Computed values

Formula & Case & Method & Remark & Effective correlation energy U (negative for negative-U behavior), charge state +1 [eV] \\
\hline
an O vacancy near the interface of Al2O3 on GaN(0001) & 4.8 Å into the amorphous Al2O3 from interface 1, the Ga face, (0001), of GaN against Al2O3, at a site bonded to 3 Al & r2SCAN meta-GGA & one site in one model; not converged with the cell's size; a lower structure may be missing; the same calculation in HSE06 missed its lab check & -0.69 \\